Simulation summary

Cs1 O8 Sm1 W2(001) surface in #15 by r2SCAN → surface energy σ 0.6 J/m²
Ba1 Cu2 Mg5 in #71 by r2SCAN → theoretical density 3.38 g/cm^3, signed distance to the hull of all other phases (positive above) 50 meV/atom, energy of cohesion 2.35 eV atom⁻¹, D(E_F) 0.68 per eV per atom
Cu3 Li4 Ni3 O16 Te2 in #155 by r2SCAN → theoretical density 5.18 g/cm^3, signed distance to the hull of all other phases (positive above) 20 meV/atom, energy of cohesion 4.21 eV atom⁻¹, D(E_F) 0.23 per eV per atom
Hf6C2N3 in P-31m, neutral N vacancy, N-rich by r2SCAN → formation energy E_f 2.9 eV
Hf3TiO8 in I-42m, Tl on Hf's site by the study of a defect (r²SCAN, against HSE06's band edges, with one trapped carrier's self-interaction removed) → energy of formation of the defect with the Fermi energy at the gap centre, in the growth limit that favours it 1.10 eV
atokite (Pd3Sn), (221) facet by LDA → surface energy σ 1.8 J/m²
Ba4 O1 Rb1 Sb3 in #140, La_Ba defect by the study of a defect in HSE06 (in r²SCAN+rVV10's lattice) → HSE06 defect acceptor level above the VBM 1.16 eV, HSE06-calculated depth ΔE of the deepest defect level from the closer of E_c and E_v 0.40 eV, dopant donor ionisation energy from the conduction-band edge calculated with HSE06 0.40 eV
Al1 As1 S1 Zn1 in #31 by r²SCAN+rVV10 → theoretical density 3.94 g/cm^3, signed distance to the hull of all other phases (positive above) 2 meV/atom, energy of cohesion 3.68 eV atom⁻¹